First-principles data

- monoclinic InGaAl4As4P2 in Cm, No. 8: MACE-MPA-0+D3(BJ) (machine-learned potential) average volume per atom 22.7 Å³ per atom
- orthorhombic CaRhSe3 in Cmcm, No. 63: PBEsol average volume per atom 20.2 Å³ per atom
- 3R-niobium disulfide in R3m, No. 160: r2SCAN+D3(BJ) average volume per atom 19.4 Å³ per atom
- rhombohedral ordered Zr0.5Ti0.5PdSi in R3m, No. 160, (11-20) biaxial strain, ε = +1.6%: PBEsol average volume per atom 17.7 Å³ per atom
- rhombohedral ordered In0.6Al0.4P0.6As0.4 in R3m, No. 160, (0001) biaxial strain, ε = -3.6%: r²SCAN average volume per atom 23.3 Å³ per atom
- trigonal Hf2Ni4ZnAl in P-3m1, No. 164: PBEsol average volume per atom 13.9 Å³ per atom
- tetragonal TiNb2Si2 in P4/mbm, No. 127, (001) biaxial strain, ε = -1.5%: r²SCAN average volume per atom 15.2 Å³ per atom
- monoclinic Sn3HfSSe7 in Cm, No. 8, +1% uniaxial strain parallel to [010]: r2SCAN+rVV10 average volume per atom 26.0 Å³ per atom